tantalum(IV) carbide in Fm3̄m, cubic, P bound to the C vacancy, relative to the defect-free crystal, P adjacent to 6 Ta, PH₃ as P source and H₂ as by-product, pure C as reservoir for the removed C / r²SCAN+rVV10 on rescaled r²SCAN geometries (remark: not checked against measurements) / solution energy (without zero-point energy): 2.03 eV / solution energy (with zero-point energy from r2SCAN): 1.87 eV
F-43m phase of AlAs with Si-for-As substitution at 6.25% of the As positions (doping level 1.4×10²¹ cm⁻³), periodically doped with neutral impurities, r2SCAN cell parameters from before doping, excluding SOC / HSE06 on r²SCAN geometries (remark: not checked against measurements) / dopant scattering potential for holes (rms matrix element times cell volume, between states 0.78 Å⁻¹ apart and 0.18 eV from the band edge): 120 eV Å³
carbon in Fd3̄m, cubic, substitutional Zn atom, charge state 0, 2 unpaired spins, defect concentration 1e20 cm⁻³ / PBEsol (partly with r²SCAN force constants) + T-matrix and Boltzmann transport (remark: the same calculation in r2SCAN missed its lab check; leaves out scattering by the defect's spin or reorientation; rough, as its spin state depends on the k-points) / mean phonon-defect scattering rate from the mass change alone (4 THz): 1.2 ns⁻¹ / mean phonon-defect scattering rate from the mass change alone (6 THz): 10 ns⁻¹ / mean phonon-defect scattering rate from the mass change alone (8 THz): 83 ns⁻¹ / mean phonon-defect scattering rate from the mass change alone (12 THz): 250 ns⁻¹ / mean phonon-defect scattering rate from the mass change alone (16 THz): 75 ns⁻¹ / mean phonon-defect scattering rate from the mass change alone (24 THz): 78 ns⁻¹
reactant complex (RC) for the ligand-exchange reaction Al(C₂H₅)Cl₂ + Zn(C₂H₅)₂ → Al(C₂H₅)₂Cl + Zn(C₂H₅)Cl in the gas phase, spin singlet / ωB97X-D3(BJ) / Al-Cl distance (bond that the reaction breaks): 2.14 Å / Al-Cl Mayer bond order (bond that the reaction breaks): 1.03 / Zn-C distance (bond that the reaction breaks): 1.98 Å / Zn-C Mayer bond order (bond that the reaction breaks): 0.90 / Al-C distance (bond that the reaction forms): 3.08 Å / Al-C Mayer bond order (bond that the reaction forms): 0.03
gas-phase protolysis MoHCp2I + HI → MoCp2I2 + H2 / PBE0-D3(BJ)//ωB97X-D3(BJ) (remark: the same calculation in ωB97M-V missed its lab check on transition metals' reaction enthalpies) / reaction enthalpy at 298 K: -53.0 kJ/mol
alpha-aluminum(III) oxide, Ge dopant on an Al site next to a Zr dopant on an Al site, charge +1, spin 1/2, about C3 symmetry, nucleus: O with 1 Ge at 1.82 Å and 3 Al at 1.88 to 2.06 Å, 1.82 Å from the atom with the most spin, mean of 3 alike / r²SCAN on HSE06 geometries (remark: this charge is never the stable one; in a test radical the isotropic part was over 25% off the all-electron value) / isotropic ¹⁷O hyperfine coupling a: -52.7 MHz / axial ¹⁷O hyperfine coupling b (A∥ = a + 2b): -9.09 MHz
hydrolysis of the Sc–N bond in the ScN cluster model ScCl₂(H₂O)-NHSc(OH)₂(H₂O) by H2O in aqueous solution, hydrolysis in pure water, 3 additional explicit water molecules / PBE0-D3(BJ)/SMD//B3LYP-D4 (remark: this method missed its lab check; the metal has fewer neighbors than in many solids, so may react far more easily than its film; the metal may hold too few waters; ωB97M-V's barriers on metals are below measured ones; forms with a further bridge, which can be much lower, were left out) / Gibbs energy barrier at 25 °C (largest rise from the reactants or any minimum reached first): 58.5 kJ/mol / log10 of the Eyring rate per bond in s⁻¹ (25 °C, in pure water): 2.5
adsorbate-free Cu (100) facet, W atom (in Cl4W; bonded to 4 Cl, and to 3 Cu of the surface) of the adsorbed product of the step WCl5 → WCl4* + Cl*, areal coverage of 0.99 per square nanometer / r²SCAN on r²SCAN+rVV10 geometries (remark: may be in another magnetic state; the product may have lower forms) / Bader charge of W (ground state): 1.47 e / Bader charge of W (with the core hole, counting its charge): 1.12 e / local spin moment of W (ground state): -0.01 μB / local spin moment of W (with the core hole): 1.82 μB / adsorbate's gain of Bader electrons with the core hole (which overstates the charge transfer): 1.22
single Sn atom adsorbed on Si(111) with a monolayer of H (one atop each top-layer Si atom) / GGA-PBEsol (remark: the same calculation in r2SCAN+rVV10 missed its lab check on metal adatoms; it has partly or wholly broken a bond of the surface) / adsorption energy from the free atom (negative if bound): -1.773 eV
beta-gallium sesquioxide, Be dopant on a Ga site next to a Li dopant on a Ga site, charge 0, spin 1/2, on the Ga site with 4 O at a mean 1.84 Å and the Ga site with 4 O at a mean 1.84 Å, about C1 symmetry, nucleus: Ga with 6 O at 1.94 to 2.08 Å, 1.96 Å from the atom with the most spin / DD-PBE0 on HSE06 geometries / quadrupole coupling eQVzz/h of ⁶⁹Ga: 11.1 MHz / net spin on the atom (in its Voronoi cell): -0.005 electrons
rupture of the Si–O bond of SiF₃-OSi(OH)₃ (a molecular model of SiO₂) by F⁻-assisted water attack in aqueous medium, 3 additional explicit H₂O, etchant at 1 mol L⁻¹, alternative pathway (associative) rather than the lowest found / ωB97M-V/C-PCM//B3LYP-D4 (remark: this method missed its lab check; the vibrations don't confirm a saddle) / Gibbs energy barrier at 25 °C (largest rise from the reactants or any minimum reached first): 43.3 kJ/mol
Zr-O bond-breaking reaction in wet etching of Zr silicate by aqueous HCl (cluster model Zr(OSiH₃)₂(OH)-OSiH₃), 3 additional explicit water molecules, 1 M preassociated etchant, incoming ligand binds to the metal first / ωB97M-V/SMD//B3LYP-D4 (remark: this method missed its lab check; includes the metal's uptake of water; the metal may hold too few waters; forms with a further bridge, which can be much lower, were left out) / Gibbs energy of the product complex relative to the separated reactants (25 °C): -43.8 kJ/mol
a-InGaZnO (In:Ga:Zn = 2:1:1), O atom (bonded to 3 In and 1 Zn; 2.68 Å from the defect) at an O vacancy (charge 0; the missing O was bonded to 3 In and 1 Zn; nearest metals Zn at 1.5 Å, In at 2.1 Å, In at 2.1 Å, In at 2.6 Å and In at 3.5 Å) / r²SCAN (remark: such values missed their lab check; a learned potential made the glass; it may ionize in a larger cell) / quadrupole coupling C_Q of ¹⁷O: 1.65 MHz / field-gradient asymmetry η: 0.39
RhAl(110)/Pca2_1-HfO₂(001)/RhAl(110) heterostructure under short-circuit boundary conditions, 8 cation planes thick, CsCl-type RhAl strained to fit the film, abrupt single-domain model, polarization counted from cubic fluorite, polarized from bottom to top, with one O moved from the film's outermost layer into the electrode at the bottom interface, one per 79 Å², neutral cell / r²SCAN+rVV10 (remark: not checked against measurements; an electrode reconstructed) / number of electrons that the defect gives the bottom electrode's own atoms (Bader): -0.56 / number of electrons that the defect gives the top electrode's own atoms (Bader): -0.07 / Bader charge of the moved O: -1.52 e / depth of the moved O past the electrode's first metal plane: 1.03 Å
H_i in the interface region of Al₂O₃ on In-terminated InAs(001), 2.1 Å into the InAs from interface 2, the lower cation-terminated (001) face of InAs against Al2O3, bonded to 1 As at charge +1, bonded to 1 In at charge -1 / HSE (remark: one site in one model) / net spin moment (charge state +1): 0.00 μB / length of the H atom's shortest bond, to As (charge state +1): 1.517 Å / intrinsic atomic orbital (IAO) charge of the H atom (charge state +1): 0.04 e
reaction Al(CH3)2Cl* → Al(CH3)Cl* + CH3* on Al/Ni-terminated NiAl(110) precovered with 3.0 Me-amd per nm², 1.64 nm² cell, Me-amd: N,N'-dimethylacetamidinate / rev-vdW-DF2 (remark: this method missed its lab check on clean surfaces' barriers; any barrier to entering the layer is left out) / energy of the transition state relative to the gas-phase reactant: 0.30 eV
a-InGaZnO (In:Ga:Zn = 4:2:3), In atom (with a share of the trapped electrons; neighbours O at 2.13, 2.18, 2.36, 2.38 and 2.58 Å; nearest metal In at 2.84 Å; 1.78 Å from the defect) at an O vacancy holding one H (charge -1; as H on metal; the missing O was bonded to 2 In and 1 Ga; nearest metals In at 1.8 Å, In at 1.8 Å, Ga at 2.1 Å, In at 3.1 Å and Ga at 3.2 Å) / HSE06 on r²SCAN geometries (remark: such values missed their lab check, which had only other elements; a learned potential made the glass; it may ionize in a larger cell; metals trap two of the electrons, and in HSE06 such forms are almost never as stable as charge +1) / quadrupole coupling C_Q of ¹¹⁵In: 239 MHz / field-gradient asymmetry η: 0.50
Si₃N₄(0001) (beta phase) with surface concentrations of 6.0 × 10¹⁴ F/cm² and 6.0 × 10¹⁴ NH/cm², ligand transfer F* + Si(CH3)3(NMe2) → NMe2* + SiF(CH3)3, which hands NMe2 to a top Si atom (originally bonded to 3 N and 1 F), surface area of 1.50 nm² per cell / ωB97M-V//r²SCAN+rVV10 with a CCSD(T) cluster correction (remark: r2SCAN+rVV10 missed its lab check on barriers) / activation barrier (from the adsorbed state): 2.20 eV / transition-state energy (relative to the separated reactants): 1.64 eV / reverse barrier (from the adsorbed products): 2.36 eV / overall barrier (largest rise from any state to a later one, desorption included): 2.20 eV
surface-hydroxylated m-HfO₂(1̄11) (2.3 OH_t and 2.3 OH_br per nm²), O atom (bonded to S; accepting an H bond from O) of intact adsorbed SOCl2, areal coverage of 0.76 per square nanometer / r²SCAN ΔSCF on r²SCAN+rVV10 geometries (remark: not checked against measurements; partly dissociated, with a bond stretched by over 18%; at best metastable, as a reacted form is lower) / core-level O 1s binding-energy shift (relative to O bonded to S in gaseous SOCl2): -2.39 eV / initial-state part of the O 1s shift (relative to O bonded to S in gaseous SOCl2): -1.03 eV / final-state (screening) part of the O 1s shift (relative to O bonded to S in gaseous SOCl2): -1.36 eV
Al(CH₃)F₂* dissociation to Al(CH₃)F* + F* on the (110) face of Al-terminated D0₂₃ (ZrAl3-type) ZrAl₃ / harmonic transition-state theory on RPBE//rev-vdW-DF2 / log10 of the forward rate constant in s⁻¹ (200 °C): 9.3 / log10 of the forward rate constant in s⁻¹ (300 °C): 10.0 / log10 of the forward rate constant in s⁻¹ (400 °C): 10.5 / log10 of the backward rate constant in s⁻¹ (300 °C, per site at unit coverages): 11.2 / log10 of the reaction probability per collision from the gas (300 °C): 0.0
amorphous SiO2 with 4.1 F per nm², ligand transfer F* + GaCl3 → Cl* + GaFCl2, which hands Cl to a top Si atom (originally bonded to 3 O and 1 F), 1.45 nm² cell / RPBE//r²SCAN+rVV10 (remark: r2SCAN+rVV10 missed its lab check on barriers; one patch of a glass that a learned potential made; the surface is metastable, as it has a lower form) / activation barrier (from the adsorbed state): 1.15 eV / transition-state energy (relative to the separated reactants): 1.37 eV / reverse barrier (from the adsorbed products): -0.16 eV / overall barrier (largest rise from any state to a later one, desorption included): 1.53 eV
zinc-blende gallium monoarsenide, Si dopant on a Ga site next to a missing As atom, charge 0, Cs symmetry, local vibrational mode: the 3rd highest of 3 / r²SCAN (remark: may lie within the host's longitudinal optical band) / harmonic wavenumber: 290 cm-1 / harmonic wavenumber (64-site cell, one k-point): 295 cm-1
gas-phase dissociation CuF(hfac) → Cu(hfac) + F, hfac: hexafluoroacetylacetonato / B2GP-PLYP-D3(BJ)//ωB97X-D3(BJ) (remark: not checked against measurements) / bond dissociation energy at 0 K: 3.09 eV
vacant O site in amorphous In–Ga–Zn oxide (In:Ga:Zn = 5:1:6), sample #2, 162 atoms / HSE06 + transition-state theory with r²SCAN prefactors (remark: a learned potential made the glass; not checked against measurements; corrected for the glass's own relaxation) / log10 of the defect's diffusivity in cm²/s (charge +2, at 100 °C): -20.3 / log10 of the defect's diffusivity in cm²/s (charge +2, at 200 °C): -16.0